Simulation summary

[r2SCAN+rVV10] Te (10-10) with a Ni3Si (100) overlayer: minimum interfacial distance = 2.41 Å, potential step due to the interface dipole = 0.59 eV
[r2SCAN+rVV10] trigonal Si3N4 (10-10) with a NbB2 (0001) overlayer: minimum interfacial distance = 2.00 Å, potential step due to the interface dipole = -1.56 eV
[r2SCAN+rVV10] Fm-3m ThN(100) on Fm-3m BaF2(111): minimum interfacial distance = 2.51 Å, potential step due to the interface dipole = 1.05 eV
[r2SCAN+rVV10] SrCu2O2 (100) with a SmRh (110) overlayer: minimum interfacial distance = 2.30 Å, potential step due to the interface dipole = 0.60 eV
[r2SCAN+rVV10] RbLuS2 (0001) with a NiGe (101) overlayer: minimum interfacial distance = 3.49 Å, potential step due to the interface dipole = 3.37 eV
[r2SCAN+rVV10] SiO2 (001) [P41212] with a NaF (100) overlayer: minimum interfacial distance = 1.62 Å
[r2SCAN+rVV10] InAs (111)A with a Sb2Te (0001) overlayer: minimum interfacial distance = 3.00 Å, potential step due to the interface dipole = -0.02 eV
[r2SCAN+rVV10] SiO2 (100) [P43212] with a CoGe2 (201) overlayer: minimum interfacial distance = 1.81 Å
[r2SCAN+rVV10] BP (100) with a MoP2 (010) overlayer: minimum interfacial distance = 1.96 Å
[r2SCAN+rVV10] Ba2NF (10-11) with a TaB (010) overlayer: minimum interfacial distance = 1.91 Å, potential step due to the interface dipole = 3.45 eV
[r2SCAN+rVV10] Fm-3m TiN(100) on F-43m AlP(110): minimum interfacial distance = 1.99 Å, potential step due to the interface dipole = -1.90 eV
[r2SCAN+rVV10] Pnnm PtGe2(010) on Pc Ag2ZnSiS4(010): minimum interfacial distance = 2.35 Å, potential step due to the interface dipole = -0.44 eV
[r2SCAN+rVV10] HgCdTe2 (001) [zincblende (100)] with a ScAl3 (100) overlayer: minimum interfacial distance = 2.70 Å, potential step due to the interface dipole = -0.46 eV
[r2SCAN+rVV10] CsO (011) with a CoAl (111) overlayer: minimum interfacial distance = 3.25 Å, potential step due to the interface dipole = 2.77 eV
[r2SCAN+rVV10] P-6m2 WN(0001) on Pnma SrZnO2(001): minimum interfacial distance = 1.75 Å, potential step due to the interface dipole = 2.42 eV
[r2SCAN+rVV10] Bi2O2S (110) with a PtSe2 (0001) overlayer: minimum interfacial distance = 3.32 Å, potential step due to the interface dipole = 0.33 eV